Simulation summary

O-decorated As vacancy near the Al₂O₃ interface on the As-terminated In₀.₅Ga₀.₅As(001) surface, 1.1 Å deep in In₀.₅Ga₀.₅As, interface 1, top As-terminated In₀.₅Ga₀.₅As(001)/Al₂O₃ interface by TASK (remark: one site in one model; one charge is only metastable; the same calculation in HSE06 missed its lab check) => transition level above valence band of In0.5Ga0.5As (+1/0) 0.93 eV